DFT results

1. monoclinic CrAgTe4 [P2/m]: GGA-PBEsol average Ag-site bond length (4 nearest neighbors) 2.724 Å
2. monoclinic Ba2UAg2S5 [C2/m]: GGA-PBEsol average Ag-site bond length (4 nearest neighbors) 2.501 Å
3. monoclinic Ag2As2SeS [Pc]: r2SCAN+D3(BJ) average Ag-site bond length (4 nearest neighbors) 2.648 Å
4. monoclinic La3AgO6 [P2/m]: r²SCAN average Ag-site bond length (4 nearest neighbors) 2.005 Å